| compound | symmetry | system | method | remark | result |
|---|---|---|---|---|---|
| double perovskite Ba2MoNiO6 | Fm-3m | neutral Ni-on-Mo antisite, 40-atom cell | optPBE-vdW | not the ground state; doubtful: the moment doesn't fit the electron count, so bands are partly filled on this k-mesh | total spin magnetic moment of the cell 7.799 Bohr magnetons; maximum local spin moment 1.572 Bohr magnetons |
| ZrS2I2 | C2/m, No. 12 | neutral Zr-on-S antisite defect (Zr(S)) (site 1 of 2), 30-atom simulation cell | HLE16 | - | total spin magnetic moment of the cell 4.023 Bohr magnetons; maximum local spin moment 1.302 Bohr magnetons |
| TaS2 | R-3m | Ru substituting for Ta, 25% Ru | DFT-HSE06 | - | total spin magnetic moment of the cell 0.508 Bohr magnetons; maximum local spin moment 1.367 Bohr magnetons |
| VSnInBr6 | P312, No. 149 | Se-on-Br substitution (Se(Br)), 1/18 substitution | r2SCAN+D3(BJ)-ATM | doubtful: the moment doesn't fit the electron count, so bands are partly filled on this k-mesh | total spin magnetic moment of the cell 5.161 Bohr magnetons; maximum local spin moment 2.286 Bohr magnetons |
| CaMg2MnSe4 | Fmmm | neutral Ca vacancy, 32-atom cell | DFT (LDA) | - | total spin magnetic moment of the cell 0.000 Bohr magnetons; maximum local spin moment 4.543 Bohr magnetons |
| TiSr2O3F2 | P4/nmm, No. 129 | vanadium-on-Ti substitution, V doping level: 25% | M05-2X | - | total spin magnetic moment of the cell 1 Bohr magnetons; maximum local spin moment 0.969 Bohr magnetons |
| Mg6CdZnS8 | P4/mmm | Bi substituting for S (next to 6 Mg), 1 in 16 | DFT (LDA) | doubtful | total spin magnetic moment of the cell 0.258 Bohr magnetons; maximum local spin moment 0.109 Bohr magnetons |
| AcCN2F | P21/m, No. 11 | Sb-on-C substitution (Sb(C)), 1/6 substitution | DFT (LDA) | - | total spin magnetic moment of the cell 1 Bohr magnetons; maximum local spin moment 0.240 Bohr magnetons |
| chalcopyrite ZnSiAs2 | I-42d | Ir substituting for Si, 1 in 8 | AM05 | doubtful: the moment doesn't fit the electron count, so bands are partly filled on this k-mesh | total spin magnetic moment of the cell 0.526 Bohr magnetons; maximum local spin moment 0.182 Bohr magnetons |
| Cs5HBr4 | Fmmm, No. 69 | S-on-Br substitution (S(Br)) (site 2 of 2), 1/12 substitution | vdW-DF | doubtful: the moment doesn't fit the electron count, so bands are partly filled on this k-mesh | total spin magnetic moment of the cell 0.770 Bohr magnetons; maximum local spin moment 0.635 Bohr magnetons |
| Cr3KO8 | P-1, No. 2 | neutral vacant O site (Va(O)) (site 2 of 3), 36-atom simulation cell | DFT-r2SCAN | - | total spin magnetic moment of the cell 11 Bohr magnetons; maximum local spin moment 2.406 Bohr magnetons |
| CdHgZn4S6 | P3m1 | neutral H interstitial, 36-atom cell | DFT-HSE06 | doubtful | total spin magnetic moment of the cell 0.500 Bohr magnetons; maximum local spin moment 0.119 Bohr magnetons |
| Ta4SrO11 | P6322, No. 182 | Pb-on-Ta substitution (Pb(Ta)) (site 2 of 2), 1/8 substitution | DFT-PBEsol | doubtful: the moment doesn't fit the electron count, so bands are partly filled on this k-mesh | total spin magnetic moment of the cell 0.809 Bohr magnetons; maximum local spin moment 0.065 Bohr magnetons |
| CaH12O6Cl2 | P321 | N substituting for O (3-fold site), 1 in 12 | r2SCAN+D3(BJ)-ATM | - | total spin magnetic moment of the cell 1 Bohr magnetons |
| NpLi4O5 | I4/m, No. 87 | neutral vacant O site (Va(O)) (next to 4 Li and 2 Np), 30-atom simulation cell | DFT-r2SCAN | - | total spin magnetic moment of the cell 5 Bohr magnetons; maximum local spin moment 1.909 Bohr magnetons |
| B3Si | Imma | Ni substituting for Si (site 1 of 2), 1 in 8 | B1WC | - | total spin magnetic moment of the cell 1.996 Bohr magnetons; maximum local spin moment 0.949 Bohr magnetons |